Ta2NbSi (Ama2), +0.5% biaxial strain in the (010) plane by r²SCAN+rVV10 -> density of states N(E) averaged over approximately EF ± 0.2 eV 1.022 states/eV per atom, total energy per atom referenced to zero strain 0.692 meV atom⁻¹, mean biaxial stress (tension positive) 1.523 GPa
tetragonal Cu2V3 (I4/mmm), at 6 GPa by HISS -> density of states N(E) averaged over approximately EF ± 0.2 eV 0.470 states/eV per atom
triclinic Tl2MgSeSTe2 (P1) by DFT (PBEsol) -> formation energy from the elements -0.34 eV atom⁻¹
SnSTe (C2/m), +1.6% biaxial strain in the (100) plane by r²SCAN+rVV10 (remark: without LO-TO splitting) -> highest Γ-point phonon frequency 276 cm^-1
monoclinic Al4AgMg (C2/m), +0.8% biaxial strain in the (001) plane by r2SCAN meta-GGA -> density of states N(E) averaged over approximately EF ± 0.2 eV 0.349 states/eV per atom, total energy per atom referenced to zero strain 0.784 meV atom⁻¹, mean biaxial stress (tension positive) 0.817 GPa
monoclinic Zn2HgCdS4 (Cm), at 6 GPa by optB88-vdW+U -> computed lowest direct bandgap 1.235 eV
monoclinic KSbO2 (C2/c) by WC -> computed energy band gap 2.01 eV
hexagonal Ga3Zn2Ca (P6/mmm) by DFT (PBEsol) -> formation energy from the elements -0.23 eV atom⁻¹
orthorhombic RhAsS (Pca2_1) by N12 -> computed lowest direct bandgap 1.558 eV
rhombohedral ordered Sn0.25Ge0.75 (R3m), +0.5% biaxial strain in the (0001) plane by DFT (PBEsol) -> density of states N(E) averaged over approximately EF ± 0.2 eV 0.070 states/eV per atom, total energy per atom referenced to zero strain 0.453 meV atom⁻¹, mean biaxial stress (tension positive) 0.648 GPa
tetragonal Ru2NbTi (P4/mmm) by DFT (PBEsol) -> Debye temperature ΘD from the average sound velocity 378.6 K
trigonal In2Au2Sb (P-3m1) by MACE-MPA-0 (machine-learned potential) -> volume per atom 24.8 Å3/atom
tetragonal P2O2Se (I4/mmm) by DFT-LDA -> formation energy from the elements -0.55 eV atom⁻¹
trigonal GeSi11 (P3m1) by r2SCAN meta-GGA -> softest optical mode frequency at q = 0 (negative if unstable) 64.00 cm^-1, average κL at room temperature 73.63 W/(m·K), κph(300 K) perpendicular to the c axis 91.04 W/(m·K), direction-averaged lattice contribution to the thermal conductivity at room temperature with every element isotopically pure 80.59 W/(m·K)
Tl2CdGeS4 (I-42m) by PET-MAD-S 1.6 (machine-learned potential) -> G_Hill 11.64 GPa, Hill Young's modulus EH 30.99 GPa, second-order elastic constant C11 48.71 GPa, second-order elastic constant C12 15.49 GPa, second-order elastic constant C13 16.58 GPa, second-order elastic constant C33 89.84 GPa
tetragonal Ga2InYN4 (I-4), -2.4% biaxial strain in the (001) plane by DFT (PBEsol) -> softest optical mode frequency at q = 0 (negative if unstable) 139.4 cm^-1, orientationally averaged electronic relative permittivity εr,∞ 6.948, isotropically averaged refractive index n(λ → ∞) 2.636, ne − no -0.027